Simulation summary

hafnium oxide (HfO2) (P42/nmc, tetragonal), biaxially strained by -3% in the (001) plane by DFT-PBEsol => computed width of the largest electronic gap close to E_F 4.604 eV, computed energy of the lowest unoccupied state relative to the highest occupied state 4.604 eV [experimental value: unstrained HfO2 (phase not stated): band gap 5.6 eV]
ordered Sc0.25Al0.75N (Pm-3m, cubic), neutral V_{Al} center, 32-site supercell by DFT-r2SCAN (remark: doubtful: the moment doesn't fit the electron count, so bands are partly filled on this k-mesh) => computed width of the largest electronic gap close to E_F 2.566 eV, computed energy of the lowest unoccupied state relative to the highest occupied state 0.000 eV
ordered InP0.5As0.5 (P-4m2, tetragonal) by DFT-HSE06 => computed width of the largest electronic gap close to E_F 0.938 eV, computed energy of the lowest unoccupied state relative to the highest occupied state 0.938 eV
ordered Ga0.5Al0.5N (P3m1, trigonal), biaxially strained by -2% in the (0001) plane by mBJ => computed width of the largest electronic gap close to E_F 4.031 eV, computed energy of the lowest unoccupied state relative to the highest occupied state 4.031 eV